Calculations on the transition state for gas-phase ligand exchange between MoOCl$_{3}$ and SiH(CH$_{3}$)$_{3}$ to give MoH(O)Cl$_{2}$ and SiCl(CH$_{3}$)$_{3}$ (on the doublet surface) with ωB97X-D3(BJ) yield an imaginary-mode wavenumber (magnitude) of 170 cm⁻¹, a Mo–Si bond length (additional bond between the reactants) of 3.14 Å, a Mayer bond order (MBO) of the additional Mo–Si bond linking the reactants of 0.22, a net charge of the first reactant fragment from Hirshfeld population analysis of -0.17 e and an integrated spin density on the atoms of reactant 1 of 0.99. With ωB97X-D3(BJ), we obtain for the transition state of the gas-phase ligand exchange Ni(CH2CHCH2)Cp + SiH3N(CH3)2 → Ni(N(CH3)2)Cp + SiH3CH2CHCH2 (on the singlet potential energy surface) (remark: spin-contaminated) an imaginary-mode wavenumber (magnitude) of 114 cm⁻¹, a net charge of the first reactant fragment from Hirshfeld population analysis of 0.14 e and a magnitude of the net spin population on the first reactant's atoms of 0.13.